Within MACE-MPA-0 (machine-learned potential), MnVO4 (space group Cmcm) (-1.5% uniaxial strain along [100]) (remark: doubtful: it relaxed to a cell whose proportions differ from the given one's by over 8%) is found to have a volume of 12.8 Å³/atom.

Ru₃Mo (space group No. 156) ([0001] axis strained uniaxially by +2%) was studied in DFT-r2SCAN, where its energy relative to the unstrained cell equals 8.758 meV/atom and its uniaxial stress, positive in tension equals 9.982 GPa.

Within PET-OMat-S (machine-learned potential), NiPd₅Te₆ (space group No. 164) ([0001] axis strained uniaxially by -1.5%) is found to have a volume of 21.3 Å³/atom.

Li2TaNbO6 (space group R3) was studied in DFT-PBE (remark: doubtful: it includes the strain energy of another functional's geometry), where its formation energy equals -2.63 eV/atom.

Within DFT-r2SCAN, IrTi₇Si₈ (space group No. 6) is found to have a density of states within about 0.4 eV of the Fermi level of 0.467 states/eV per atom.

Mn₂CaSe₄ (space group No. 227) was studied in DFT-PBE, where its formation energy equals -0.73 eV/atom.

Within MACE-MPA-0 (machine-learned potential), Pb₂STe (space group No. 25) (-1.5% biaxial strain parallel to (100)) is found to have an energy relative to the unstrained cell of 2.677 meV/atom and a mean in-plane stress, positive in tension of -0.902 GPa.

Ge₂STe (space group No. 8) ([100] axis strained uniaxially by +1.2%) was studied in rev-vdW-DF2 (remark: doubtful), where its hole mass (harmonic mean over directions) equals 0.283 m_e.